{"formula": "MgAl2O4 spinel", "sg": "Fd-3m", "xc": "LDA", "highest phonon frequency as q → 0 including the nonanalytic term [cm-1]": 848}
{"formula": "Co₃O₄", "sg": "#227", "xc": "GGA-PBE", "highest phonon frequency as q → 0 including the nonanalytic term [cm-1]": 619}
{"formula": "pyrophanite (TiMnO₃)", "sg": "#148", "xc": "GGA-PBE", "highest phonon frequency as q → 0 including the nonanalytic term [cm-1]": 655}
{"formula": "V2GeC", "sg": "P63/mmc", "xc": "rVV10", "remark": "the same as without the splitting, since it is a metal in rVV10", "highest phonon frequency as q → 0 including the nonanalytic term [cm-1]": 656}
{"formula": "delafossite CuGaO2", "sg": "R-3m", "xc": "BLYP", "highest phonon frequency as q → 0 including the nonanalytic term [cm-1]": 682}
{"formula": "cubic CoKF₃", "xc": "GGA-PBE", "highest phonon frequency as q → 0 including the nonanalytic term [cm-1]": 460}
{"formula": "AlNb₂C MAX phase", "xc": "rev-vdW-DF2", "remark": "the same as without the splitting, since it is a metal in rev-vdW-DF2", "highest phonon frequency as q → 0 including the nonanalytic term [cm-1]": 639}
{"formula": "scheelite-type SrMoO4", "sg": "I41/a", "xc": "PBE+U", "highest phonon frequency as q → 0 including the nonanalytic term [cm-1]": 886}
{"formula": "HT-CoLiO₂", "xc": "HSEsol", "highest phonon frequency as q → 0 including the nonanalytic term [cm-1]": 754}
{"formula": "delafossite CuLaO₂", "xc": "r²SCAN0", "highest phonon frequency as q → 0 including the nonanalytic term [cm-1]": 719}
{"formula": "V₃LiO₈", "sg": "#11", "xc": "HSEsol", "highest phonon frequency as q → 0 including the nonanalytic term [cm-1]": 1124}
{"formula": "tetragonal BiOBr", "sg": "#129", "xc": "r²SCAN+rVV10", "highest phonon frequency as q → 0 including the nonanalytic term [cm-1]": 526}
{"formula": "Nb2CAs MAX phase", "sg": "P63/mmc", "xc": "r²SCAN", "remark": "the same as without the splitting, since it is a metal in r²SCAN", "highest phonon frequency as q → 0 including the nonanalytic term [cm-1]": 597}
{"formula": "SnZrS₃", "sg": "#62", "xc": "r²SCAN+rVV10, harmonic", "highest phonon frequency as q → 0 including the nonanalytic term [cm-1]": 339}
{"formula": "zinc-blende GaP", "sg": "F-43m", "xc": "r²SCAN+D4", "highest phonon frequency as q → 0 including the nonanalytic term [cm-1]": 401, "zone-center LO phonon frequency [cm-1]": 401, "measured": "zone-centre LO phonon 12.08 THz"}
{"formula": "wakefieldite-(Nd) (VNdO₄)", "xc": "GGA-PBEsol", "highest phonon frequency as q → 0 including the nonanalytic term [cm-1]": 940}
{"formula": "chalcopyrite GaCuS₂", "xc": "revPBE+D3", "highest phonon frequency as q → 0 including the nonanalytic term [cm-1]": 396}
{"formula": "1T-VSe₂", "xc": "LAK", "remark": "the same as without the splitting, since it is a metal in LAK", "highest phonon frequency as q → 0 including the nonanalytic term [cm-1]": 292}
{"formula": "NaCl-type SrO", "xc": "PBE+D3", "highest phonon frequency as q → 0 including the nonanalytic term [cm-1]": 459, "zone-center LO phonon frequency [cm-1]": 459, "measured": "zone-centre LO phonon 472 cm⁻¹"}
{"formula": "perovskite CuKF₃", "sg": "#140", "xc": "revPBE", "highest phonon frequency as q → 0 including the nonanalytic term [cm-1]": 489}
{"formula": "rock-salt LaS", "sg": "#225", "xc": "r²SCANh", "remark": "the same as without the splitting, since it is a metal in r²SCANh", "highest phonon frequency as q → 0 including the nonanalytic term [cm-1]": 262}
{"formula": "NiO", "sg": "#225", "xc": "r²SCAN", "remark": "with HSE06's ε∞", "highest phonon frequency as q → 0 including the nonanalytic term [cm-1]": 598, "zone-center LO phonon frequency [cm-1]": 598, "measured": "zone-centre LO phonon 580 cm⁻¹"}
{"formula": "monoclinic WZnO₄", "xc": "B3LYP", "highest phonon frequency as q → 0 including the nonanalytic term [cm-1]": 904}
{"formula": "B3 AlSb", "xc": "HSEsol", "highest phonon frequency as q → 0 including the nonanalytic term [cm-1]": 343, "zone-center LO phonon frequency [cm-1]": 343, "measured": "zone-centre LO phonon 42.1 meV (single crystal, 300 K, p-type, infrared reflectivity)"}